First-principles data

When TaMoRhCo (Fmmm) is calculated with DFT-LDA (remark: doubtful: it includes the strain energy of another functional's geometry), the E_mix (ref. Mo₂RhCo and Ta₂RhCo, both Pmmm) is -14 meV per atom.